Computed values

* the reaction BH2Cl* → BHCl* + H* on Ru(0001): r2SCAN+rVV10//rev-vdW-DF2 (remark: the same calculation in rev-vdW-DF2 missed its lab check) activation barrier relative to the adsorbed reactant 0.17 eV, transition-state energy referenced to the vapor-phase reactant -2.84 eV
* a-InGaZnO (In:Ga:Zn = 2:1:2), O atom (bonded to 2 In and 1 Zn at 1.99 to 2.14 Å), pristine, quenched model 4: DFT-r2SCAN (remark: such values missed their lab check; a learned potential made the glass; the sign means little, as η is near 1) electric quadrupole coupling constant C_Q of the O-17 nucleus -5.37 MHz, η_Q 0.93
* pre-reaction complex of the gas-phase protolysis TaF5 + H2O2 → Ta(OOH)F4 + HF, spin singlet: ωB97X-D3(BJ) r(Ta–F) of the scissile bond 1.91 Å, MBO of the Ta–F bond that breaks in the reaction 0.90, r(H–O) of the scissile bond 0.98 Å, MBO of the H–O bond that breaks in the reaction 0.94, d(Ta–O) for the bond formed by the reaction 2.30 Å, Ta-O MBO (bond formed on reaction) 0.36
* gas-phase reaction [Mg(Me-amd)2]2 → 2 Mg(Me-amd)2, Me-amd: N,N'-dimethylacetamidinato: ωB97M-V//PBE0-D3(BJ) (remark: not checked against measurements) ΔH_diss(298 K) 134.2 kJ mol⁻¹, reaction Gibbs energy, Δ_rG, at T = 298 K and p = 1 bar 71 kJ mol⁻¹, reaction Gibbs energy, Δ_rG, at T = 500 K and p = 1 bar 26 kJ mol⁻¹, reaction Gibbs energy, Δ_rG, at T = 700 K and p = 1 bar -19 kJ mol⁻¹
* amorphous TiO2 surface with an OH density of 4.1 nm⁻², inhibitor layer of (dimethylamino)trimethylsilane (bound by SiMe3(NMe2) + H* → SiC3H9* + C2H7N), simulation cell cross-section 1.46 nm²: r2SCAN+rVV10 (remark: this method missed its lab check on layers' densities and losses; one patch of a glass that a learned potential made) differential adsorption reaction energy per molecule, 0 → 0.7 molecules/nm² (negative = exothermic) -1.23 eV, differential adsorption reaction energy per molecule, 0.7 → 1.4 molecules/nm² (negative = exothermic) -0.96 eV, differential adsorption reaction energy per molecule, 1.4 → 2 molecules/nm² (negative = exothermic) -1.07 eV, differential adsorption reaction energy per molecule, 2 → 2.7 molecules/nm² (negative = exothermic) -0.75 eV, differential adsorption reaction energy per molecule, 2.7 → 3.4 molecules/nm² (negative = exothermic) -0.99 eV
* cassiterite (SnO2), Ti incorporated on the Sn sublattice (TiSn), minimum-energy configuration at every charge state: DFT-HSE06 (remark: the supercell may bias an open shell's anisotropy; not checked against measurements) (+1/0) charge transition level above the VBM at -1.5% hydrostatic volume change 0.239 eV, (+1/0) charge transition level above the VBM at +1.5% hydrostatic volume change 0.302 eV, (+1/0) charge transition level above the VBM at -2% biaxial strain in the (001) plane 0.244 eV, (+1/0) charge transition level above the VBM at +2% biaxial strain in the (001) plane 0.307 eV, CTL (+1/0) referenced to the valence band edge at -1% strain, uniaxial loading along [100] 0.270 eV, CTL (+1/0) referenced to the valence band edge at +1% strain, uniaxial loading along [100] 0.276 eV
* a-InGaZnO (In:Ga:Zn = 5:1:6), O atom (bonded to 3 In and 1 Zn at 1.94 to 2.20 Å), pristine, quenched model 1: DFT-r2SCAN (remark: such values missed their lab check; a learned potential made the glass) electric quadrupole coupling constant C_Q of the O-17 nucleus 2.82 MHz, η_Q 0.57
* a-InGaZnO (In:Ga:Zn = 2:1:1), O atom (of a hydroxyl; neighbours Zn at 2.04 Å (which has 4 O), Zn at 2.18 Å (4 O), In at 2.18 Å (6 O); H at 0.989 Å; 0.99 Å from the defect) at interstitial H (charge -1; as a hydroxyl; nearest metals In at 2.5 Å, Zn at 2.5 Å, In at 2.6 Å, In at 2.6 Å and Zn at 2.7 Å): LAK on r2SCAN geometries (remark: such values missed their lab check; a learned potential made the glass; metals trap two of the electrons, and in HSE06 such forms are almost never as stable as charge +1) electric quadrupole coupling constant C_Q of the O-17 nucleus -4.95 MHz, η_Q 0.66
* gaseous RuEt(CO)2, name: dicarbonyl(ethyl)ruthenium: B2GP-PLYP-D3(BJ)//ωB97X-D3(BJ) (remark: not checked against measurements) vertical ionization energy 8.60 eV, adiabatic IP 7.01 eV, electron affinity at the fixed neutral geometry 1.96 eV, AEA 2.15 eV, vertical detachment energy (VDE) of the anion 2.27 eV
* Si(111) with every top Si atom bearing a single H, etch step (*Si)SiH3 → *SiH + SiH2(g) (SiH2 leaving), 1.15 nm^2 surface supercell: RPBE//r2SCAN+rVV10 (remark: r2SCAN+rVV10 missed its lab check on desorption; a structure isn't fully relaxed) reaction energy to the separated products 2.44 eV
* isolated Co(ads) on biaxially strained Cu(100) (ε = −1.5%, compressive): transition-state theory on r2SCAN+rVV10 (remark: not checked against measurements; the prefactor is assumed, and may be tenfold off) surface exchange rate per path for the adatom at 25 °C 2.3e-06 s⁻¹, surface exchange rate per path for the adatom at 100 °C 0.011 s⁻¹, surface exchange rate per path for the adatom at 250 °C 160 s⁻¹, surface exchange rate per path for the adatom at 400 °C 32000 s⁻¹
* C2H4(ads) → CH2CH(ads) + H(ads) on the Co(0001) surface: optB88-vdW//rev-vdW-DF2 (remark: the same calculation in rev-vdW-DF2 missed its lab check) activation barrier relative to the adsorbed reactant 0.61 eV, transition-state energy referenced to the vapor-phase reactant -0.44 eV
* ZrF3(CO) + F⁺ + 2e⁻ channel in the electron ionization of gas-phase ZrF4(CO): r2SCAN-D4//ωB97X-D3(BJ) (remark: not checked against measurements) 0 K thermochemical threshold energy 23.72 eV
* a free-standing (10-11) film of 3 cation layers cut from hexagonal (P-3m1) La2O3, indexed on a 3.9 × 3.9 × 6.1 Å cell, bare: PBEsol on r2SCAN+rVV10 geometries (remark: not checked against measurements; the film left that phase as it relaxed, and what it became depends on the search) slab energy in excess of the bulk crystal divided by the total area of both surfaces 1.087 J m-2, energy relative to the bulk hexagonal (P-3m1) phase 618.8 meV per cation, magnitude of the vacuum-level offset between the two faces 0.73 eV
* gas-phase dissociative ionization e⁻ + TiCpF2 → TiF2⁺ + Cp + 2 e⁻: ωB97M-V//ωB97X-D3(BJ) (remark: not checked against measurements) 0 K thermochemical threshold energy 11.96 eV
* initially bare diamond(100), with symmetric dimers (2×1), after adsorbing 2.0 F per nm², 1.01 nm² cell: r2SCAN+rVV10 (remark: from a provisional projection; r2SCAN+rVV10's magnetism here may be an artefact) initial mean ICOHP of intact C–C backbonds, surface C later bonded to 1 added F -12.84 eV, final-state average ICOHP of the unbroken back bonds to C of surface C atoms having 1 added F neighbours -10.38 eV
* gas-phase reaction Zr(NEt2)4 + H2O → Zr(NEt2)3(OH) + HNEt2: PBE0-D3(BJ) (remark: not checked against measurements) reaction enthalpy at 298 K -59.6 kJ mol⁻¹, entropy of reaction at 298 K and 1 bar 45 J/(mol K)
* dissociation of adsorbed SiClF3 into adsorbed SiF3 and adsorbed Cl on the Ru/Si-terminated (110) surface of CsCl-type RuSi: harmonic transition-state theory on optB88-vdW//rev-vdW-DF2 (remark: the same calculation in rev-vdW-DF2 missed its lab check on barriers) log10 of the forward rate constant in s⁻¹ at 200 °C 5.3, log10 of the forward rate constant in s⁻¹ at 300 °C 6.5, log10 of the forward rate constant in s⁻¹ at 400 °C 7.3, base-10 logarithm of the per-site reverse rate constant in s⁻¹ at 300 °C and unit coverages 0.9, log10 of the reaction probability per incident gas molecule at 300 °C -6.5
* NiSi(010) (clean surface, Pnma indexing, b = shortest axis), surface Ni atom (bonded to 4 Si, and to C and Ga of the adsorbate; 0.5 Å above the adsorbate-free surface's top heavy atom) beside intact adsorbed GaMe3, at a coverage of 0.89/nm²: PBEsol ΔSCF on r2SCAN+rVV10 geometries (remark: its lab check passed, but had no case like this; the thin slab distorts; the surface is metastable, as it has a lower form; its calibration, in a metal, may not carry over; at best metastable, as a reacted form is lower) binding energy of the Ni 2p3/2 photoemission line (zero at the Fermi level, calibrated using one measured line) 853.02 eV
* amorphous phase of GeO2, reaction Ge-O + HF → Ge-F + H-O of one molecule with one Ge-O bond, at one 1.76 Å bond picked as typical, with the attacked Ge bonded to O at 1.74, O at 1.76, O at 1.76 and O at 1.77 Å, and the leaving O to 2 Ge at an angle of 126° to the bond: PBE0-D3(BJ) on r2SCAN+rVV10 geometries (remark: a learned potential made the glass; the attacked bond doesn't fully break) computed Γ-point band gap of the cell at the transition state 5.73 eV, computed band gap E_g of the simulation cell (Γ point, product) 5.66 eV
* Ni(iPr-amd)2 adsorbed on Al/Ni-terminated NiAl(110) precovered with 21.9 Ni per nm², 1.64 nm² cell, iPr-amd: N,N'-diisopropylacetamidinate: rev-vdW-DF2 (remark: this method missed its lab check on clean surfaces) E_ads (negative if bound) -3.67 eV
* COOH* on Si-terminated t-MoSi2(112): optB88-vdW//rev-vdW-DF2 (remark: the same calculation in rev-vdW-DF2 missed its lab check) energy of formation from H2O(g), CH4(g) and H2(g) 1.39 eV
* MgO [Fm-3m], vacancy of Mg next to interstitial H, charge 0, spin 1/2, about C4v symmetry, nucleus: O with 5 Mg at 2.02 to 2.06 Å, 3.05 Å from the atom with the most spin, mean of 4 alike: DFT-HSE06 (remark: HSE06, which gave the structure, may spread the hole too far) smallest-magnitude principal value of the ¹⁷O hyperfine tensor 2.15 MHz, ¹⁷O principal hyperfine coupling constant (middle by magnitude) 2.16 MHz, ¹⁷O HFC principal value A_ii (greatest in magnitude) -12.2 MHz, core-polarisation term of the isotropic ¹⁷O HFCC 3.86 MHz
* alpha-cristobalite SiO2 (101) surface carrying 4.9 × 10¹⁴ single silanols/cm², band of the Mo-N stretch of NH2 bonded to Mo (mixed with the wag of NH2 bonded to Mo; one mode per cell) at the reacting site after the step O-MoCl4* + NH3 → O-MoCl3(NH2)* + HCl (earlier: MoCl5 binds at O-H and loses Cl as HCl), supercell cross-section 1.6 nm²: r2SCAN+rVV10 (remark: such values missed their lab check in r2SCAN+rVV10; the product may have lower forms) wave number (harmonic) 673 cm-1